Calculated properties

crystal & symmetry & system & theory & remark & result \\
\hline
cubic Cs$_2$F$_6$KRh(110) surface & Fm-3m & 6.4 Å film & vdW-DF3-opt2 & - & calculated band gap 2.01 eV \\
tetragonal Co$_2$La$_2$Mg & P4/mbm & - & PBEsol & - & E$_f$ -0.01 eV atom⁻¹ \\
Ba4SbTe2Cl & I4/mmm & (100) surface, 3.4 Å film & r2SCAN+D3(BJ)-ATM & - & ionization energy 3.03 eV \\
ScTi$_3$ & - & (001)-oriented film, about 9 Å thick ({0001} on the underlying hexagonal axes) & v2-sregTM & - & WF 4.19 eV \\
hexagonal GaIrZn & P-62m & neutral vacancy on the Zn sublattice (VZn), 27-atom cell & PBEsol & - & average DOS within approximately ±0.4 eV of the Fermi level 0.388 states/eV per atom \\
tetragonal AgAl$_3$Ni$_2$(110) surface & P4/mmm & 10.2 Å film & r2SCAN+rVV10 & - & specific surface energy 1.71 J/m^2 \\
tetragonal RhTi$_2$W & P4/mmm & - & LDA & doubtful: it includes the strain energy of another functional's geometry & E$_f$ -0.47 eV atom⁻¹ \\
orthorhombic AuIn$_2$La$_3$MgPt$_2$(110) surface & Amm2 & 8.0 Å film & r²SCAN & - & WF 3.09 eV \\
TiNbVSn & F-43m & (110) surface, 9.1 Å film & PBEsol+DMFT & - & largest long-lived d-shell local moment in the paramagnetic state 1.202 Bohr magnetons; highest instantaneous on-site magnetic moment of the d electrons 2.318 Bohr magnetons; quasiparticle mass enhancement 1/Z 1.573 \\
tetragonal Ag$_2$GeMgS$_4$ & I-4 & Se substituting for S (SeS), 1 in 16 & HSE06 & - & substitution energy 0.20 eV \\
orthorhombic As$_4$Cd$_5$Rb$_2$ & Cmcm & neutral vacancy on the As sublattice (VAs) (site 2 of 2), 44-atom cell, from the pure elements & HSE06 & - & energy of formation 2.42 eV \\
orthorhombic Pd$_5$Si & Cmcm & neutral O at an interstitial site (O$_{\mathrm{i}}$), 36-atom cell, Pd-rich & HSE06 & doubtful: it includes the strain energy of another functional's geometry & energy of formation 1.05 eV \\
trigonal As$_3$GaIn$_7$P$_5$ & P3m1 & neutral vacancy on the P sublattice (VP) (site 2 of 5), 48-atom cell & r²SCAN & doubtful & net spin magnetisation per cell 0.984 Bohr magnetons \\
tetragonal AgAlGeS$_4$ & I-4 & neutral vacancy on the Ge sublattice (VGe), 35-atom cell & r²SCAN & - & mean outward displacement of first-shell atoms from the defect site -0.549 angstrom; maximum host-atom displacement Δr$_{max}$ 0.952 angstrom \\
monoclinic HfSe$_2$TaTe$_2$ & Cm & 2D sheet, 2 layers & LDA & doubtful & WF 4.64 eV \\
orthorhombic Mn$_2$Pt$_3$Ti(010) surface & Cmmm & 11.8 Å film & LDA & not the ground state; doubtful: it includes the strain energy of another functional's geometry & specific surface energy 2.70 J/m^2 \\